First-principles data

Neutral interstitial H (Hᵢ) in Na₁₆Ba₆N (Im3̄m) (46-atom simulation cell, with respect to the elemental phases) was studied in vdW-DF-cx (remark: doubtful: it includes the strain energy of another functional's geometry), where its ΔEf equals -0.91 eV.
A neutral Pt vacancy (site 1 of 3) in Yb3Pt4 (R-3) (28-atom cell, Yb-rich) was studied in PBEsol, where its ΔEf equals -0.42 eV.